At the PBEsol + Boltzmann transport level, D0a AlCu3 (with the a axis shorter than b) (remark: the same calculation in r2SCAN missed its lab check) shows an electrical resistivity due to phonon scattering at 295 K, current along a of 3.47 μΩ cm, a b-axis phonon-limited resistivity at 295 K of 5.17 μΩ cm, a c-axis phonon-limited resistivity at 295 K of 5.16 μΩ cm and a ρph,avg at 295 K (average over directions) of 4.44 μΩ cm. According to r²SCAN ΔSCF on r²SCAN+rVV10 geometries, a C atom (in C16H41N4Nb; bonded to 2 H, N and C; C-N 1.46 Å, C-C 1.53 Å; one of 5 alike) of reacted Nb(NtBu)(NEt2)3 (turned into C16H41N4Nb (with H2 from the slab, on O)) on α-cristobalite SiO2(101) with 4.9 single silanols per nm² (coverage 0.61 per nm²) (remark: not checked against measurements; other products may be lower) has a core-level C 1s binding-energy shift (relative to C bonded to 2 H, N and C in gaseous Nb(NtBu)(NEt2)3) of 0.76 eV, an initial-state part of the C 1s shift (relative to C bonded to 2 H, N and C in gaseous Nb(NtBu)(NEt2)3) of 1.31 eV and a final-state (screening) part of the C 1s shift (relative to C bonded to 2 H, N and C in gaseous Nb(NtBu)(NEt2)3) of -0.55 eV. At the r²SCAN+rVV10//rev-vdW-DF2 level, the dissociation of adsorbed WOCl into adsorbed WO and Cl on W(110) (remark: this method puts whole depositions too far uphill) shows a ΔE_rxn (species adsorbed separately) of 0.57 eV. According to ωB97M-V/SMD//B3LYP-D4 with no outer waters, the aqueous conversion of [Ni(C6H4O2)(H2O)4] (octahedral, triplet, ligand bound by 2 phenolic O) to [Ni(C6H4O2)(H2O)3] (square pyramidal, triplet, ligand bound by 2 phenolic O) (balanced by liquid water; ligand, in any protonation state: catecholate) (remark: not checked against measurements; a structure keeps a stray imaginary mode) has a standard Gibbs free energy change at 25 °C of 14.4 kJ/mol. According to PBE0-D3(BJ)/SMD//B3LYP-D4, the aqueous cleavage of the Si-O bond of SiF2-O in the ring SiF2O(SiH2O)4 (a cluster model of SiO2) by F⁻ (3 further explicit waters, etchant at 1 mol/L, associative path) (remark: this method missed its lab check) has a ΔG(separated reactants → product complex) at 25 °C of 1.8 kJ/mol. At the transition-state theory on optB88-vdW//r²SCAN+rVV10 level, the reaction O-H* + HfCp2Cl2 → O-Hf(C5H5)Cl2* + CpH (HfCp2Cl2 = dichlorobis(cyclopentadienyl)hafnium) at a full inhibitor layer of acetylacetone (enol) (bound by Hacac + OH* → C5H7O2* + H2O; 3.3 per nm²) on a-HfO2 slab with 6.7 surface OH per nm² (1.19 nm² cell, gas at 10 Pa) (remark: not checked against measurements; from a constrained structure, not a true saddle; one patch of a glass that a learned potential made; the final products' energy is unknown; with estimated vibrations) shows a log10 of the net turnover frequency in s⁻¹ at 150 °C, neglecting competing reactions of -40.0, a log10 of the net turnover frequency in s⁻¹ at 250 °C, neglecting competing reactions of -32.8 and a log10 of the net turnover frequency in s⁻¹ at 350 °C, neglecting competing reactions of -27.9. According to scalar-relativistic MP2, an isolated pair of neutral Ga and Hf atoms (lowest electronic state found, relative to the separate atoms) (remark: not checked against measurements) has an interaction energy at a separation of 0.9 Å of 265.8 eV. According to r²SCAN+rVV10, the etch step (*Si)3SiBr + H(g) → Si-H-Si, with the radical bridging the two atoms whose bond has parted (H• breaking the Si-Si back bond) on mono-Br-terminated Si(111), one Br per top-layer Si (1.15 nm² cell) (remark: not checked against measurements; its electronic state is in doubt) has a product energy with respect to the separated reactants of -0.58 eV. At the PBEsol level, O at the Rh(111)/TiN(111) coincidence interface with N-terminated TiN (one solute atom per 1.00 nm², matched at 16:13 surface cells, rotated by 13.9°, TiN strained by -0.4% and -0.4%) (remark: the same calculation in r2SCAN missed its lab check; an idealized interface, with no sites tried inside the TiN) shows an effect of solute on work of separation, per solute atom, Rice-Wang (positive = cohesion-enhancing, negative = embrittling), TiN-side fracture surface carrying the solute of -0.21 eV. At the PBE0-D3(BJ)//ωB97X-D3(BJ) level, the gas-phase ion-pair formation e⁻ + PH(OMe) → PH⁻ + OCH3⁺ (rearranged) + e⁻ (remark: not checked against measurements) shows a thermochemical threshold at 0 K of 9.61 eV. At the ωB97M-V//ωB97X-D3(BJ) level, the gas-phase ion-pair formation e⁻ + InBr3(NHMe2) → InBr3⁻ + HNMe2⁺ + e⁻ (remark: not checked against measurements) shows a thermochemical threshold at 0 K of 7.20 eV. According to HSE06 (partly with r²SCAN force constants) + T-matrix and Boltzmann transport, an As_{N} center in zinc-blende BN (neutral) (remark: the same calculation in r2SCAN missed its lab check) has a lattice thermal conductivity at 300 K for a defect concentration of 1 × 10¹⁷ cm⁻³ of 900 W/(m·K), a kL (300 K, defect conc. 1e18 cm⁻³) of 863 W/(m·K), a lattice thermal conductivity at 300 K for a defect concentration of 1 × 10¹⁹ cm⁻³ of 696 W/(m·K), a phononic thermal conductivity at 300 K with 1 × 10²⁰ defects per cubic centimeter of 360 W/(m·K) and a phonon heat conductivity for 1 × 10²¹ defects per cubic centimeter at 300 K of 116 W/(m·K). At the PBEsol level, a single Ti atom adsorbed on Cu(111) (remark: the same calculation in r2SCAN+rVV10 missed its lab check on metal adatoms) shows an adatom binding energy relative to the free atom (negative = bound) of -3.847 eV. At the DD-PBE0 on r²SCAN geometries level, an isolated Cu atom dissolved in compacted a-SiO2 (charge +1, Fermi level at mid-gap, mean over cells' lowest sites) (remark: not checked against measurements; the glass is a bond-switching model) shows a solution energy relative to a free Cu atom of -2.02 eV. At the HSE06 on r²SCAN geometries level, an O atom (neighbours Ga at 1.89 Å (which has 3 O), Ga at 1.92 Å (4 O), Ga at 1.92 Å (4 O); 2.55 Å from the defect) at an O vacancy (charge +1; the missing O was bonded to 2 Ga and 1 Zn; nearest metals Ga at 1.4 Å, Ga at 1.8 Å, Zn at 2.6 Å, Ga at 3.5 Å and Zn at 3.6 Å) in amorphous oxide of Ga and Zn in the atomic ratio 2:1 (remark: a learned potential made the glass; this form is never the stable one in HSE06) shows an integrated s spin density within the atom's PAW sphere of 0.006 electrons and a p contribution to the atom's net spin in its projector augmented-wave (PAW) sphere of 0.057 electrons. At the r2SCAN level, an O atom (bonded to 3 In and 1 Zn; 3.94 Å from the defect) at an O vacancy (charge 0; the missing O was bonded to 3 In; nearest metals In at 1.8 Å, In at 1.9 Å, In at 2.5 Å, In at 3.2 Å and Zn at 3.5 Å) in amorphous mixed oxide of indium, gallium and zinc in the atomic proportions 2:1:2 (remark: not checked against measurements; a learned potential made the glass; with the core hole its sign may differ) shows an initial-state O 1s core-level binding energy shift relative to the O average in the defect-free film of -0.26 eV and an O 1s BE shift (initial state only, same atom, defective minus pristine) of -0.11 eV. At the r²SCAN+rVV10 level, Pt(MeCp)Me3 adsorbed on a free sheet of graphene (coverage 0.77 per nm², intact) shows an adsorption-induced deformation energy of the surface of 0.00 eV, a molecular deformation energy on adsorption of 0.02 eV, an interaction term of the adsorption energy, with adsorbate and surface in their deformed geometries of -0.55 eV and a nonlocal dispersion contribution to the adsorption energy of -0.40 eV. According to optB88-vdW//rev-vdW-DF2, CH3CH(CH2)CH3 detachment on Al/Ir-terminated IrAl(110) (Al(CH3CH(CH2)CH3)(acac) → Al(acac) + CH3CH(CH2)CH3, all species adsorbed) (acac: acetylacetonate) (remark: the same calculation in rev-vdW-DF2 missed its lab check) has an intrinsic activation energy of the surface step, from the adsorbed reactant of 1.00 eV. At the HSE06 on r²SCAN geometries level, an In atom (neighbours O at 2.08, 2.09, 2.10 and 2.33 Å; nearest metal Zn at 3.01 Å; 1.84 Å from the defect) with the most spin in its sphere at an O vacancy (charge +1; the missing O was bonded to 2 In and 2 Zn; nearest metals In at 1.8 Å, In at 2.1 Å, Zn at 2.2 Å, Zn at 2.3 Å and Ga at 3.4 Å) in InGaZnO4 (amorphous, low density, 5.24 g/cm³) (remark: a learned potential made the glass; this form is never the stable one in HSE06) shows an integrated s spin density within the atom's PAW sphere of 0.123 electrons, a p contribution to the atom's net spin in its projector augmented-wave (PAW) sphere of 0.099 electrons and a d contribution to the atomic spin moment inside the PAW sphere of 0.005 electrons. According to PBE0-D3(BJ)/SMD//B3LYP-D4 with 12 explicit outer waters, the aqueous half-reaction [Cr(OH)2(H2O)4]⁺ + H⁺ + e⁻ ⇌ [Cr(OH)(H2O)4]⁺ + H2O (remark: the method's mean absolute error on like measurements is 0.19 V) has a standard reduction potential E° versus the standard hydrogen electrode of -0.26 V. According to r²SCAN+rVV10//rev-vdW-DF2, adsorbed RuF4 on Al-terminated RuAl(100) carrying 7.4 pre-adsorbed C per nm² (1.07 nm² cell) (remark: the same calculation in rev-vdW-DF2 missed its lab check on clean surfaces; the surface itself rearranges; the layer rearranges into a lower form than its reference; the layer has a lower arrangement that the search missed; the search may have missed a lower arrangement of the layer) has an E_ads (negative if bound) of -7.09 eV and an adsorption energy relative to that on the clean surface (positive = destabilized) of 1.40 eV. At the HSE06 on r²SCAN geometries level, a Zn atom (bonded to 4 O at 1.99 to 2.10 Å) in amorphous oxide of In and Zn in the atomic ratio 1:3 (defect-free, quenched sample 4) (remark: such values missed their lab check; a learned potential made the glass) shows a ⁶⁷Zn quadrupole coupling C_Q (eQV_zz/h) of 20.3 MHz. According to HSE06-D3//r²SCAN+rVV10, GaEt3 adsorbed on β-Si3N4(0001) with 6.0 F and 6.0 NH per nm² (coverage 0.67 per nm², intact) (remark: not checked against measurements) has an adsorption energy E_ads (negative = exothermic) of -0.78 eV. According to r²SCAN+rVV10, a 5-atom Ni cluster on bare β-Mo2N(001) (lowest form found, unreacted with the surface) (remark: this method missed its lab check; rests on an intact structure that is metastable against reacting with the surface; the slab's magnetism may be an artefact; the flat form isn't level) has a fragmentation energy, N → 3 + 2 atoms, both fragments adsorbed of 0.57 eV. At the rev-vdW-DF2 level, the reaction H2O* + Cl* → HCl* + OH* on Rh(111) precovered with 6.0 Cl per nm² (1.01 nm² cell) (remark: the barrier may be too high, as the path starts above the reactants' lowest state) shows an O-H bond length in the transition state (breaking bond) of 1.30 Å, a TS H···Cl distance (bond formation) of 1.48 Å, a rigid-slab imaginary frequency at the first-order saddle point, given as a positive number of 266 1/cm, a Bader charge on the adsorbate in the transition state (net) of -0.51 e and a zero-point energy contribution to the forward activation barrier of -0.17 eV. According to ωB97M-V/C-PCM//B3LYP-D4, the aqueous cleavage of the Si-Ge bond of SiH(GeH3)(OH)-GeH3 (a cluster model of SiGe) by HF2⁻ (3 further explicit waters, etchant at 1 mol/L, an alternative to the lowest path found, associative path) (remark: this method missed its lab check; ωB97M-V's barriers for Ge and SiGe are far above those from measured etch rates) has an overall free-energy barrier ΔG‡ (25 °C, largest climb from the reactants or any earlier minimum) of 65.9 kJ/mol. According to HSE06, a Fe_{Si} center in sinoite (Si2N2O) (charge +1, spin 3/2, about C1 symmetry, nucleus: Si with 1 O at 1.61 Å and 3 N at 1.71 to 1.76 Å, 3.14 Å from the atom with the most spin) (remark: the ground state is unsure) has a site spin magnetisation (Voronoi-cell integration) of 0.016 electrons, a PAW-sphere s spin population of the atom of 0.003 electrons, a l = 1 component of the spin population in the atom's PAW sphere of 0.008 electrons and an integrated d spin density inside the atomic PAW sphere of 0.002 electrons. At the r²SCAN + Landauer transport level, the Σ5 (210)[001] symmetric tilt grain boundary in bcc Mo (remark: this method missed its lab check) shows a RA of 0.947 fΩ m², a mean electron reflection probability of 53.4 % and a Landauer conductance per unit cross-sectional area of 0.5644 ×10¹⁵ S/m². At the rev-vdW-DF2 level, a 3-atom In cluster on bare MgO(100) (unreacted with the surface) (remark: the same calculation in r2SCAN+rVV10 missed its lab check) shows an energy of the heaped or upright form less the flat-lying form of 0.28 eV. According to HSE06, the H_{i}-Ge_{Al} associate in sapphire (Al2O3) (charge -1, spin 1/2, about C3 symmetry, nucleus: O with 4 Al at 1.84 to 1.99 Å, 5.09 Å from the atom with the most spin, mean of 3 alike) has a ¹⁷O HFC principal value Aii (lowest in magnitude) of -2.73 MHz, a ¹⁷O A-tensor eigenvalue of intermediate magnitude of -2.74 MHz, a largest-magnitude principal value of the ¹⁷O hyperfine tensor of -4.38 MHz and a core-polarization contribution to the ¹⁷O isotropic hyperfine coupling constant of 0.33 MHz. According to RPBE, a single P adatom on Co(0001) has a nearest-neighbour distance to Co at the saddle point for the most facile hop of 2.14 Å, a zTS − z_top(clean) for the lowest-barrier hop of 1.64 Å, a Bader charge at the saddle point for the most favorable hop of -0.33 e and a size of the adatom's Hirshfeld spin moment at the activated state of the easiest hop of 0.05 Bohr magnetons. According to optB88-vdW//rev-vdW-DF2, CH3OH* → CH3O* + H* on Al/Ni-terminated NiAl(110) (remark: not checked against measurements) has a ΔE_rxn (species adsorbed separately) of -0.57 eV.